Computed values

The (001) surface of PbTe2 (Pa-3) (3.8 Å film) was studied in HLE16, where its electron affinity equals 4.87 eV. Within LDA, a neutral Ga monovacancy (site 2 of 2) in ordered In₀.₆₂₅Ga₀.₃₇₅Te (I4/mmm) (32-atom cell) is found to have a near-Fermi-level density of states (DOS, window half-width ≈ 0.4 eV) of 0.386 states/eV per atom. The (010) facet of PtPdSi₂ (platinum palladium silicide) (Pmc2₁) (6.0 Å film) was studied in r2SCAN, where its work function equals 4.98 eV. The neutral C interstitial in Ti₃IrCo₂ intermetallic (P4/mmm) (24-atom cell, from the pure elements) was studied in PBEsol, where its energy of formation equals -0.62 eV. Within HSE06, the (100) facet of Ta₆CrRu intermetallic (I4/mmm) (11.2 Å film) is found to have a computed bandgap of 0.00 eV. Within HSE06, the (001) surface of MgCd4O5 (I4/mmm) (11.5 Å film) is found to have an average nearest-neighbor distance of 2.239 Å, a distance between the top and bottom atomic planes of the slab of 9.183 Å and a separation of the closest pair of atoms of 2.136 Å. Within r2SCAN+D3(BJ), ordered CuS₀.₅Te₀.₅ (P4mm) is found to have a mean atomic volume of 19.1 A^3/atom. Within r2SCAN, the (11-20) facet of TiTa₆Nb₂ intermetallic (P-3m1) (4.6 Å film) is found to have a work function of 4.58 eV.